{"compound": "Lu2Sn2O7", "space_group": "Fd-3m", "method": "r2SCANh", "static dielectric constant ε0": 20}
{"compound": "Co(VO)2(PO4)2", "space_group": "P21/c", "method": "r2SCAN+U, with HSE06's ε∞", "static dielectric constant ε0": 9}
{"compound": "SiTeS", "space_group": "P21/c", "method": "r2SCAN+rVV10", "static dielectric constant ε0": 7}
{"compound": "NiWO4", "space_group": "P2/c", "observed": "static permittivity = 17.4 (298 K, epsilon11 component, 5-500 kHz)", "method": "r2SCAN+U, with HSE06's ε∞", "static dielectric constant ε0": 15}
{"compound": "V2O5", "space_group": "Pmmn", "observed": "static permittivity = 13.84", "method": "HSE06 hybrid DFT", "static dielectric constant ε0": 13}
{"compound": "M-LiTa3O8", "method": "r2SCANh", "static dielectric constant ε0": 26}
{"compound": "BaIn2Te4", "space_group": "Cccm", "method": "r2SCAN+rVV10", "static dielectric constant ε0": 11}
{"compound": "CsMgP", "space_group": "P4/nmm", "method": "HSEsol", "static dielectric constant ε0": 11}